{"formula": "Sn3SSeTe", "sg": "Cm, #8", "xc": "PBEsol", "mean distance from the Sn site to its 6 nearest neighbours [Å]": 2.999}
{"formula": "VSnSe3Te", "sg": "Pm, #6", "xc": "r2SCAN+D3(BJ)", "mean distance from the Sn site to its 6 nearest neighbours [Å]": 2.791}
{"formula": "SnTaSe4", "sg": "C2/m", "xc": "r2SCAN+rVV10", "mean distance from the Sn site to its 6 nearest neighbours [Å]": 2.750}
{"formula": "Mg4CdSnS6", "sg": "P2/m", "xc": "HSE06", "mean distance from the Sn site to its 6 nearest neighbours [Å]": 2.826}
{"formula": "Sn2InTe4", "sg": "P2/m, #10", "xc": "r2SCAN", "mean distance from the Sn site to its 6 nearest neighbours [Å]": 3.083}
{"formula": "Sn7S2Se2Te3", "sg": "C2/m, #12", "xc": "r2SCAN", "mean distance from the Sn site to its 6 nearest neighbours [Å]": 3.068}
{"formula": "Sn2HgC3N6", "sg": "C2/m, #12", "xc": "r2SCAN", "mean distance from the Sn site to its 6 nearest neighbours [Å]": 2.619}
{"formula": "Sn6Te5Se", "sg": "C2/m, #12", "xc": "r2SCAN", "mean distance from the Sn site to its 6 nearest neighbours [Å]": 3.157}
{"formula": "Hf2SnTe6", "sg": "C2/m, #12", "xc": "r2SCAN+D3(BJ)", "mean distance from the Sn site to its 6 nearest neighbours [Å]": 2.960}
{"formula": "Sr2SnIrO6", "sg": "C2/m", "xc": "r2SCAN", "mean distance from the Sn site to its 6 nearest neighbours [Å]": 2.055}
{"formula": "Ge2ZrSnO6", "sg": "Pm, #6", "xc": "HSE06", "mean distance from the Sn site to its 6 nearest neighbours [Å]": 2.086}
{"formula": "PbZrSn2O7", "sg": "P21/m", "xc": "HSE06", "mean distance from the Sn site to its 6 nearest neighbours [Å]": 2.071}
{"formula": "Sn4S6TeSe", "sg": "Pm", "xc": "r2SCAN+D3(BJ)", "mean distance from the Sn site to its 6 nearest neighbours [Å]": 2.704}
{"formula": "MgSn2I6", "sg": "C2/m, #12", "xc": "r2SCAN+rVV10", "mean distance from the Sn site to its 6 nearest neighbours [Å]": 3.176}
{"formula": "SnZrSe2Te2", "sg": "Cm, #8", "xc": "r2SCAN+D3(BJ)", "mean distance from the Sn site to its 6 nearest neighbours [Å]": 2.861}
{"formula": "SnPtSSe3", "sg": "Pm", "xc": "HSE06+D3", "mean distance from the Sn site to its 6 nearest neighbours [Å]": 2.652}
{"formula": "Hg3SnSe2Br6", "sg": "C2/m, #12", "xc": "HSE06", "mean distance from the Sn site to its 6 nearest neighbours [Å]": 2.621}
{"formula": "Ba4Sn2SO7", "sg": "C2/m", "xc": "r2SCAN", "mean distance from the Sn site to its 6 nearest neighbours [Å]": 2.156}